Calculated properties

K2NaCo(CN)6 (#14); r²SCAN; effective mass of electrons 33.00 m₀
SrB2O(OH)6·2H2O (#2); r2SCAN+rVV10; effective mass of electrons 0.55 m₀
HgGeF5 (#2); r2SCAN+rVV10; effective mass of electrons 1.00 m₀
CsLiHfSe3 (#11); r2SCAN+rVV10; effective mass of electrons 0.76 m₀
K2SrPbF8 (P2/m); r²SCAN; effective mass of electrons 1.60 m₀
CaCuScTeSe2 (Cmcm); r²SCAN; effective mass of electrons 0.87 m₀
RbAuUTeSe2 (#63); r2SCAN+rVV10; effective mass of electrons 4.20 m₀
K2TiBr4F2 (#12); r2SCAN+rVV10; effective mass of electrons 3.50 m₀